Relaxed structures from a DFT study of CH2CHCH2 adsorbed on Si-terminated NiSi2(111) precovered with 2.6 Si per nm²

They can include metastable forms and reference structures, such as a clean host or a free molecule. Learned potentials proposed many of the starting structures, and made any amorphous part.

A slab (C3H5Ni36Si75), relaxed in rev-vdW-DF2 with the first 54 atoms held:
119
Lattice="11.5344 0 0 -5.7672 9.9891 0 0 0 27.5" pbc="T T F"
Si 0 2.22 6
Si 3.845 2.22 6
Si 7.69 2.22 6
Si -1.922 5.55 6
Si 1.922 5.55 6
Si 5.767 5.55 6
Si -3.845 8.879 6
Si 0 8.879 6
Si 3.845 8.879 6
Ni 1.922 1.11 6.785
Ni 5.767 1.11 6.785
Ni 9.612 1.11 6.785
Ni 0 4.44 6.785
Ni 3.845 4.44 6.785
Ni 7.69 4.44 6.785
Ni -1.922 7.769 6.785
Ni 1.922 7.769 6.785
Ni 5.767 7.769 6.785
Si 0 0 7.57
Si 3.845 0 7.57
Si 7.69 0 7.57
Si -1.922 3.33 7.57
Si 1.922 3.33 7.57
Si 5.767 3.33 7.57
Si -3.845 6.659 7.57
Si 0 6.659 7.57
Si 3.845 6.659 7.57
Si 1.922 1.11 9.139
Si 5.767 1.11 9.139
Si 9.612 1.11 9.139
Si 0 4.44 9.139
Si 3.845 4.44 9.139
Si 7.69 4.44 9.139
Si -1.922 7.769 9.139
Si 1.922 7.769 9.139
Si 5.767 7.769 9.139
Ni 0 0 9.924
Ni 3.845 0 9.924
Ni 7.69 0 9.924
Ni -1.922 3.33 9.924
Ni 1.922 3.33 9.924
Ni 5.767 3.33 9.924
Ni -3.845 6.659 9.924
Ni 0 6.659 9.924
Ni 3.845 6.659 9.924
Si 0 2.22 10.709
Si 3.845 2.22 10.709
Si 7.69 2.22 10.709
Si -1.922 5.55 10.709
Si 1.922 5.55 10.709
Si 5.767 5.55 10.709
Si -3.845 8.879 10.709
Si 0 8.879 10.709
Si 3.845 8.879 10.709
Si -1.909 3.315 12.279
Si 1.951 3.318 12.282
Si 5.805 3.31 12.281
Si -3.801 6.655 12.284
Si 0.035 6.669 12.284
Si 3.889 6.661 12.281
Si -1.902 9.963 12.285
Si 1.921 9.958 12.287
Si 5.78 9.959 12.283
Ni 0.003 2.193 13.005
Ni 3.895 2.198 13.01
Ni -1.866 5.555 13.046
Ni 1.974 5.564 13.025
Ni 7.708 2.17 13.065
Ni 5.805 5.543 13.057
Ni -3.825 8.858 13.069
Ni -0.006 8.87 13.11
Ni 3.848 8.867 13.062
Si 7.737 4.421 13.747
Si 1.951 1.109 13.792
Si 0.06 4.417 13.8
Si 3.875 4.413 13.831
Si 5.78 1.097 13.945
Si 9.642 1.089 13.9
Si 1.922 7.765 13.899
Si 5.778 7.769 13.879
Si -1.926 7.754 13.961
Si -0.003 2.167 15.384
Si 3.913 2.181 15.424
Si 5.882 5.524 15.448
Si 2.032 5.568 15.407
Si 7.732 2.145 15.491
Si -1.785 5.551 15.47
Si -3.838 8.873 15.511
Si -0.024 8.879 15.546
Si 3.835 8.876 15.468
Ni 1.963 1.17 16.024
Ni 7.885 4.364 15.959
Ni 0.186 4.375 16.05
Ni 3.945 4.381 16.109
Ni 9.668 1.074 16.226
Ni 1.895 7.759 16.192
Ni 5.756 7.757 16.166
Ni 5.787 1.118 16.271
Ni -1.959 7.736 16.296
Si -1.789 3.329 16.983
Si 5.94 3.437 16.959
Si 7.609 6.467 17.04
Si 3.823 6.682 16.993
Si 1.954 9.978 16.981
Si 0.104 0.025 17.055
Si 3.8 0.037 17.103
Si 0.018 6.578 17.071
Si 1.92 3.288 17.325
Si -0.041 4.499 18.445
Si 3.479 4.822 18.381
Si 1.924 1.03 18.454
C 6.287 4.241 18.727
C 6.984 5.654 18.73
H 6.986 3.534 19.212
H 6.299 6.4 19.167
H 7.869 5.61 19.387
C 4.941 4.207 19.48
H 4.695 3.168 19.759
H 4.972 4.794 20.413

A slab (C3H5Ni36Si75), relaxed in rev-vdW-DF2 with the first 54 atoms held:
119
Lattice="11.5344 0 0 -5.7672 9.9891 0 0 0 27.5" pbc="T T F"
Si 0 2.22 6
Si 3.845 2.22 6
Si 7.69 2.22 6
Si -1.922 5.55 6
Si 1.922 5.55 6
Si 5.767 5.55 6
Si -3.845 8.879 6
Si 0 8.879 6
Si 3.845 8.879 6
Ni 1.922 1.11 6.785
Ni 5.767 1.11 6.785
Ni 9.612 1.11 6.785
Ni 0 4.44 6.785
Ni 3.845 4.44 6.785
Ni 7.69 4.44 6.785
Ni -1.922 7.769 6.785
Ni 1.922 7.769 6.785
Ni 5.767 7.769 6.785
Si 0 0 7.57
Si 3.845 0 7.57
Si 7.69 0 7.57
Si -1.922 3.33 7.57
Si 1.922 3.33 7.57
Si 5.767 3.33 7.57
Si -3.845 6.659 7.57
Si 0 6.659 7.57
Si 3.845 6.659 7.57
Si 1.922 1.11 9.139
Si 5.767 1.11 9.139
Si 9.612 1.11 9.139
Si 0 4.44 9.139
Si 3.845 4.44 9.139
Si 7.69 4.44 9.139
Si -1.922 7.769 9.139
Si 1.922 7.769 9.139
Si 5.767 7.769 9.139
Ni 0 0 9.924
Ni 3.845 0 9.924
Ni 7.69 0 9.924
Ni -1.922 3.33 9.924
Ni 1.922 3.33 9.924
Ni 5.767 3.33 9.924
Ni -3.845 6.659 9.924
Ni 0 6.659 9.924
Ni 3.845 6.659 9.924
Si 0 2.22 10.709
Si 3.845 2.22 10.709
Si 7.69 2.22 10.709
Si -1.922 5.55 10.709
Si 1.922 5.55 10.709
Si 5.767 5.55 10.709
Si -3.845 8.879 10.709
Si 0 8.879 10.709
Si 3.845 8.879 10.709
Si 1.95 3.312 12.27
Si 5.818 3.317 12.285
Si 9.618 3.317 12.286
Si -3.818 6.644 12.276
Si 0.014 6.661 12.284
Si 3.883 6.662 12.284
Si -1.886 9.952 12.284
Si 1.947 9.976 12.309
Si 5.783 9.952 12.285
Ni 0.004 2.189 12.994
Ni 3.899 2.188 12.993
Ni 1.949 5.558 12.994
Ni 7.719 2.203 13.104
Ni -1.901 5.539 13.056
Ni 5.801 5.539 13.054
Ni -3.817 8.856 13.056
Ni 0.031 8.862 13.102
Ni 3.864 8.866 13.096
Si 1.952 1.107 13.783
Si 0.038 4.415 13.784
Si 3.862 4.415 13.781
Si 5.789 1.098 13.903
Si 9.65 1.097 13.903
Si 7.717 4.436 13.907
Si -1.904 7.748 13.909
Si 1.952 7.74 13.903
Si 5.802 7.75 13.901
Si 0.01 2.175 15.381
Si 3.921 2.176 15.382
Si 1.965 5.562 15.377
Si -1.866 5.518 15.465
Si 5.797 5.524 15.462
Si -3.804 8.867 15.465
Si 3.876 8.86 15.544
Si 7.736 2.188 15.564
Si 0.053 8.858 15.555
Ni 1.968 1.169 16.017
Ni 0.119 4.369 16.015
Ni 3.814 4.372 16.013
Ni 5.788 1.1 16.201
Ni 9.68 1.099 16.197
Ni 7.732 4.421 16.21
Ni -1.881 7.748 16.212
Ni 1.967 7.712 16.2
Ni 5.807 7.749 16.204
Si 0.111 0.035 17.033
Si 3.823 0.04 17.044
Si 5.726 3.334 17.037
Si 3.872 6.546 17.033
Si -3.808 6.64 16.963
Si 0.054 6.551 17.037
Si 1.964 9.962 16.989
Si -1.817 3.325 17.06
Si 1.963 3.307 17.336
Si 1.964 1.014 18.434
Si -0.037 4.462 18.425
Si 3.955 4.452 18.432
C 1.977 9.943 18.921
H 1.146 9.278 19.212
H 2.929 9.468 19.21
C 7.598 1.321 19.484
H 6.582 1.73 19.499
H 9.642 1.705 19.931
C 8.617 2.082 19.913
H 8.451 3.09 20.297

A slab (C3H5Ni36Si75), relaxed in rev-vdW-DF2 with the first 54 atoms held:
119
Lattice="11.5344 0 0 -5.7672 9.9891 0 0 0 27.5" pbc="T T F"
Si 0 2.22 6
Si 3.845 2.22 6
Si 7.69 2.22 6
Si -1.922 5.55 6
Si 1.922 5.55 6
Si 5.767 5.55 6
Si -3.845 8.879 6
Si 0 8.879 6
Si 3.845 8.879 6
Ni 1.922 1.11 6.785
Ni 5.767 1.11 6.785
Ni 9.612 1.11 6.785
Ni 0 4.44 6.785
Ni 3.845 4.44 6.785
Ni 7.69 4.44 6.785
Ni -1.922 7.769 6.785
Ni 1.922 7.769 6.785
Ni 5.767 7.769 6.785
Si 0 0 7.57
Si 3.845 0 7.57
Si 7.69 0 7.57
Si -1.922 3.33 7.57
Si 1.922 3.33 7.57
Si 5.767 3.33 7.57
Si -3.845 6.659 7.57
Si 0 6.659 7.57
Si 3.845 6.659 7.57
Si 1.922 1.11 9.139
Si 5.767 1.11 9.139
Si 9.612 1.11 9.139
Si 0 4.44 9.139
Si 3.845 4.44 9.139
Si 7.69 4.44 9.139
Si -1.922 7.769 9.139
Si 1.922 7.769 9.139
Si 5.767 7.769 9.139
Ni 0 0 9.924
Ni 3.845 0 9.924
Ni 7.69 0 9.924
Ni -1.922 3.33 9.924
Ni 1.922 3.33 9.924
Ni 5.767 3.33 9.924
Ni -3.845 6.659 9.924
Ni 0 6.659 9.924
Ni 3.845 6.659 9.924
Si 0 2.22 10.709
Si 3.845 2.22 10.709
Si 7.69 2.22 10.709
Si -1.922 5.55 10.709
Si 1.922 5.55 10.709
Si 5.767 5.55 10.709
Si -3.845 8.879 10.709
Si 0 8.879 10.709
Si 3.845 8.879 10.709
Si -1.915 3.318 12.284
Si 1.949 3.313 12.283
Si 5.816 3.315 12.285
Si -3.819 6.641 12.283
Si 0.015 6.659 12.283
Si 3.884 6.659 12.285
Si -1.885 9.952 12.284
Si 1.954 9.975 12.283
Si 5.786 9.952 12.284
Ni -0.004 2.185 13.003
Ni 3.904 2.183 13.002
Ni 1.949 5.567 13.004
Ni 7.72 2.195 13.083
Ni -1.907 5.539 13.063
Ni 5.804 5.536 13.061
Ni -3.817 8.849 13.057
Ni 0.045 8.87 13.076
Ni 3.864 8.867 13.083
Si 1.949 1.104 13.777
Si 0.035 4.416 13.781
Si 3.86 4.414 13.781
Si 5.798 1.094 13.925
Si 9.642 1.092 13.927
Si 7.715 4.423 13.902
Si 1.955 7.749 13.926
Si -1.89 7.758 13.881
Si 5.793 7.752 13.894
Si -0.003 2.167 15.394
Si 3.933 2.16 15.399
Si 1.962 5.574 15.398
Si 7.736 2.179 15.509
Si -1.879 5.521 15.492
Si 5.797 5.514 15.501
Si -3.802 8.85 15.492
Si 0.069 8.864 15.499
Si 3.876 8.86 15.506
Ni 1.963 1.151 16.007
Ni 0.1 4.374 16.011
Ni 3.815 4.366 16.014
Ni 5.806 1.09 16.25
Ni 9.668 1.088 16.246
Ni 7.725 4.396 16.193
Ni 1.972 7.73 16.245
Ni 5.791 7.746 16.183
Ni -1.85 7.76 16.159
Si 0.112 0.012 17.048
Si -3.794 6.64 17.006
Si 0.042 6.561 17.048
Si 1.965 9.963 16.979
Si 3.822 0.022 17.051
Si -1.822 3.342 17.058
Si 5.726 3.337 17.066
Si 3.881 6.544 17.058
Si 1.944 3.296 17.282
Si 1.966 1.014 18.422
Si 3.915 4.429 18.428
Si -0.036 4.456 18.422
C -3.62 6.772 18.93
H -2.646 6.298 19.143
H -3.532 7.853 19.132
C 6.812 6.152 19.703
H 6.814 5.057 19.757
C 5.829 6.838 20.3
H 5.795 7.931 20.265
H 5.034 6.333 20.85

A slab (C3H5Ni36Si75), relaxed in rev-vdW-DF2 with the first 54 atoms held:
119
Lattice="11.5344 0 0 -5.7672 9.9891 0 0 0 27.5" pbc="T T F"
Si 0 2.22 6
Si 3.845 2.22 6
Si 7.69 2.22 6
Si -1.922 5.55 6
Si 1.922 5.55 6
Si 5.767 5.55 6
Si -3.845 8.879 6
Si 0 8.879 6
Si 3.845 8.879 6
Ni 1.922 1.11 6.785
Ni 5.767 1.11 6.785
Ni 9.612 1.11 6.785
Ni 0 4.44 6.785
Ni 3.845 4.44 6.785
Ni 7.69 4.44 6.785
Ni -1.922 7.769 6.785
Ni 1.922 7.769 6.785
Ni 5.767 7.769 6.785
Si 0 0 7.57
Si 3.845 0 7.57
Si 7.69 0 7.57
Si -1.922 3.33 7.57
Si 1.922 3.33 7.57
Si 5.767 3.33 7.57
Si -3.845 6.659 7.57
Si 0 6.659 7.57
Si 3.845 6.659 7.57
Si 1.922 1.11 9.139
Si 5.767 1.11 9.139
Si 9.612 1.11 9.139
Si 0 4.44 9.139
Si 3.845 4.44 9.139
Si 7.69 4.44 9.139
Si -1.922 7.769 9.139
Si 1.922 7.769 9.139
Si 5.767 7.769 9.139
Ni 0 0 9.924
Ni 3.845 0 9.924
Ni 7.69 0 9.924
Ni -1.922 3.33 9.924
Ni 1.922 3.33 9.924
Ni 5.767 3.33 9.924
Ni -3.845 6.659 9.924
Ni 0 6.659 9.924
Ni 3.845 6.659 9.924
Si 0 2.22 10.709
Si 3.845 2.22 10.709
Si 7.69 2.22 10.709
Si -1.922 5.55 10.709
Si 1.922 5.55 10.709
Si 5.767 5.55 10.709
Si -3.845 8.879 10.709
Si 0 8.879 10.709
Si 3.845 8.879 10.709
Si -1.911 3.311 12.279
Si 1.957 3.318 12.282
Si 5.812 3.323 12.287
Si 0.033 6.639 12.28
Si -3.798 6.652 12.288
Si 3.894 6.663 12.284
Si -5.752 9.963 12.281
Si -1.899 9.969 12.281
Si 1.912 9.956 12.287
Ni 0.009 2.197 13.006
Ni 3.904 2.209 13.017
Ni 1.988 5.556 13.029
Ni 7.708 2.175 13.067
Ni -1.874 5.536 13.059
Ni 5.813 5.548 13.069
Ni -0.017 8.835 13.078
Ni -3.812 8.869 13.054
Ni 3.84 8.879 13.057
Si 1.954 1.116 13.792
Si 0.066 4.415 13.808
Si 7.732 4.416 13.805
Si 5.785 7.785 13.845
Si 5.781 1.067 13.88
Si 9.654 1.105 13.9
Si 3.888 4.416 13.86
Si 1.92 7.756 13.88
Si -1.942 7.732 13.962
Si 0.006 2.175 15.403
Si 3.919 2.174 15.427
Si 2.043 5.547 15.416
Si 3.814 8.902 15.449
Si 7.711 2.129 15.476
Si -1.815 5.504 15.49
Si 5.864 5.536 15.48
Si -0.055 8.795 15.505
Si -3.836 8.882 15.498
Ni 1.969 1.176 16.023
Ni 0.196 4.374 16.049
Ni 7.819 4.357 16.049
Ni 5.747 7.812 16.117
Ni 5.77 1.004 16.161
Ni 9.654 1.095 16.23
Ni 3.954 4.372 16.159
Ni 1.877 7.739 16.167
Ni -2.002 7.686 16.299
Si 5.883 3.236 16.891
Si 3.833 6.755 16.912
Si -1.772 3.339 17.02
Si 1.945 9.954 16.953
Si 0.112 0.063 17.054
Si 7.52 6.499 17.083
Si -0.001 6.567 17.075
Si -1.967 9.987 17.078
Si 2.059 3.379 17.434
Si 1.981 1.062 18.439
Si -0.023 4.475 18.447
Si 3.888 5.076 18.466
C 6.147 3.46 18.772
C 6.839 5.999 18.865
H 7.189 3.203 19.037
C 5.754 4.895 19.145
H 5.486 2.739 19.286
H 6.498 6.949 19.311
H 7.744 5.694 19.428
H 5.616 4.938 20.243

A slab (C3H5Ni36Si75), relaxed in rev-vdW-DF2 with the first 54 atoms held:
119
Lattice="11.5344 0 0 -5.7672 9.9891 0 0 0 27.5" pbc="T T F"
Si 0 2.22 6
Si 3.845 2.22 6
Si 7.69 2.22 6
Si -1.922 5.55 6
Si 1.922 5.55 6
Si 5.767 5.55 6
Si -3.845 8.879 6
Si 0 8.879 6
Si 3.845 8.879 6
Ni 1.922 1.11 6.785
Ni 5.767 1.11 6.785
Ni 9.612 1.11 6.785
Ni 0 4.44 6.785
Ni 3.845 4.44 6.785
Ni 7.69 4.44 6.785
Ni -1.922 7.769 6.785
Ni 1.922 7.769 6.785
Ni 5.767 7.769 6.785
Si 0 0 7.57
Si 3.845 0 7.57
Si 7.69 0 7.57
Si -1.922 3.33 7.57
Si 1.922 3.33 7.57
Si 5.767 3.33 7.57
Si -3.845 6.659 7.57
Si 0 6.659 7.57
Si 3.845 6.659 7.57
Si 1.922 1.11 9.139
Si 5.767 1.11 9.139
Si 9.612 1.11 9.139
Si 0 4.44 9.139
Si 3.845 4.44 9.139
Si 7.69 4.44 9.139
Si -1.922 7.769 9.139
Si 1.922 7.769 9.139
Si 5.767 7.769 9.139
Ni 0 0 9.924
Ni 3.845 0 9.924
Ni 7.69 0 9.924
Ni -1.922 3.33 9.924
Ni 1.922 3.33 9.924
Ni 5.767 3.33 9.924
Ni -3.845 6.659 9.924
Ni 0 6.659 9.924
Ni 3.845 6.659 9.924
Si 0 2.22 10.709
Si 3.845 2.22 10.709
Si 7.69 2.22 10.709
Si -1.922 5.55 10.709
Si 1.922 5.55 10.709
Si 5.767 5.55 10.709
Si -3.845 8.879 10.709
Si 0 8.879 10.709
Si 3.845 8.879 10.709
Si -1.9 3.32 12.274
Si 1.959 3.31 12.275
Si 5.814 3.324 12.28
Si 0.023 6.645 12.277
Si 3.888 6.649 12.28
Si -3.829 6.651 12.288
Si -5.737 9.956 12.274
Si -1.886 9.967 12.28
Si 1.954 9.97 12.281
Ni 0.024 2.181 13.022
Ni 3.896 2.207 13.033
Ni 1.97 5.543 13.023
Ni 7.737 2.204 13.056
Ni -1.913 5.546 13.052
Ni 5.795 5.527 13.102
Ni -3.804 8.874 13.076
Ni 0.035 8.852 13.053
Ni 3.873 8.863 13.074
Si 0.034 4.419 13.747
Si 5.814 1.085 13.823
Si 1.957 1.11 13.854
Si 9.656 1.086 13.888
Si 3.867 4.42 13.892
Si 7.725 4.418 13.903
Si 1.958 7.742 13.88
Si -1.891 7.753 13.897
Si 5.805 7.76 13.88
Si 0.006 2.179 15.394
Si 3.919 2.183 15.396
Si 1.948 5.537 15.408
Si 7.77 2.168 15.45
Si -1.906 5.537 15.454
Si 5.816 5.494 15.524
Si 0.059 8.833 15.453
Si -3.773 8.879 15.488
Si 3.889 8.865 15.476
Ni 0.044 4.408 15.959
Ni 5.839 1.06 16.087
Ni 1.946 1.164 16.146
Ni 9.673 1.088 16.215
Ni 3.819 4.403 16.223
Ni 7.742 4.387 16.219
Ni 1.963 7.724 16.179
Ni 5.827 7.744 16.164
Ni -1.862 7.751 16.205
Si 3.88 6.638 16.933
Si 1.955 9.953 16.935
Si 3.922 0.024 17.01
Si 5.854 3.227 16.972
Si -3.787 6.633 16.973
Si 0.037 6.555 17.043
Si -5.708 9.976 16.958
Si -1.807 3.347 17.051
Si 1.809 3.339 17.101
Si 3.936 3.289 18.34
Si -0.035 4.443 18.42
Si 2.509 1.247 18.575
C 3.818 6.83 19.039
H 4.282 7.822 19.089
H 2.74 6.825 19.243
C 4.568 5.748 19.531
H 5.662 5.825 19.491
C 4.003 4.479 19.92
H 2.961 4.533 20.27
H 4.637 3.918 20.622
